With PBEsol, we obtain for a (100) slab of tetragonal Ag-Al compound Ag$_{2}$Al (space group P4/nmm, tetragonal) (10.0 Å thick layer) a surface energy σ of 1.15 J/m².
With PET-OMat-S (machine-learned potential), we obtain for the (110) surface of Ca3Pd4Bi2 (space group C2/m) (8.4 Å film) a surface energy σ of 0.73 J/m².
With HSE06, we obtain for the (010) surface of Ga2Ge2O7 (space group C2/m) (4.3 Å film) a surface energy σ of 1.17 J/m².
Calculations on a (100) slab of MoSi2-type AlAu$_{2}$ (6.7 Å thick layer) with PBEsol yield a surface energy σ of 1.42 J/m².
With r²SCAN+rVV10+SOC, we obtain for In2Zn2YLa (11-20) (space group P-3m1) (7.0 Å film) (remark: doubtful: it includes the strain energy of another functional's geometry) a surface energy σ of 1.35 J/m².
Calculations on a (101) slab of tetragonal La-In compound La$_{5}$In$_{3}$ (space group I4/mcm, tetragonal) (11.0 Å thick layer) with PET-OMat-S (machine-learned potential) yield a surface energy σ of 0.67 J/m².
With MACE-MPA-0 (machine-learned potential), we obtain for a (100) slab of tetragonal Ni$_{7}$GaP$_{2}$ (nickel gallium phosphide) (space group I4/mmm, tetragonal) (3.6 Å thick layer) a surface energy σ of 1.65 J/m².
Calculations on a (11$\bar{2}$0) slab of rhombohedral ordered CdS$_{0.75}$Te$_{0.25}$ (space group R3m, rhombohedral) (10.6 Å thick layer) with r2SCAN yield a surface energy σ of 0.33 J/m².
Calculations on the (010) surface of Ti2ZnGe3 (space group Amm2) (9.1 Å film) with HSE06 (remark: doubtful: it includes the strain energy of another functional's geometry) yield a surface energy σ of 1.96 J/m².
With PBEsol, we obtain for a (100) slab of tetragonal BaLi$_{2}$SiTe$_{4}$ (space group I$\bar{4}$2m, tetragonal) (3.7 Å thick layer) a surface energy σ of 0.34 J/m².
With PBEsol, we obtain for a (100) slab of monoclinic PtTe$_{5}$ (platinum telluride) (space group P2/m, monoclinic) (5.1 Å thick layer) a surface energy σ of 0.32 J/m².
With LDA, we obtain for the (10-10) surface of CaCuAs (space group P-62m) (5.8 Å film) (remark: doubtful: it includes the strain energy of another functional's geometry) a surface energy σ of 1.23 J/m².